{"formula": "2H-molybdenum(IV) sulfide", "sg": "P6₃/mmc", "case": "Re incorporated on the Mo sublattice adjacent to F incorporated on the S sublattice (Re(Mo)–F(S)), 2H stacking, cell parameters taken from experiment, defect charge 0", "xc": "DFT (r2SCAN)", "remark": "such values missed their lab check, which had only other elements", "S 2p core-electron binding energy shift ΔCEBE referenced to defect-free bulk (initial-state model, mean of 2 atoms at a distance of 4.0 Å from the defect centre) [eV]": 0.03, "Mo 3d core-electron binding energy shift ΔCEBE referenced to defect-free bulk (initial-state model, mean of 2 atoms at a distance of 4.2 Å from the defect centre) [eV]": -0.05, "S 2p core-electron binding energy shift ΔCEBE referenced to defect-free bulk (initial-state model, mean of 2 atoms at a distance of 4.4 Å from the defect centre) [eV]": 0.10}